Simulation summary

[HSE06 ΔSCF on r²SCAN+rVV10 geometries] F/a-Al₂O₃ at 7.2 F atoms nm⁻², surface Al atom (bonded to 4 O and F, and to N of the adsorbate; 1.7 Å below the adsorbate-free surface's top heavy atom) beside intact adsorbed aniline, surface coverage 0.90 nm⁻² (remark: its lab check passed, but had no case like this; one small patch, and a learned potential made the glass; the surface is metastable, as it has a lower form; its calibration, in a metal, may not carry over; a bond of the surface opens): Al 2p3/2 core-electron binding energy (CEBE) from the adsorbate-free substrate's vacuum level on a scale anchored to one measured line = 81.51 eV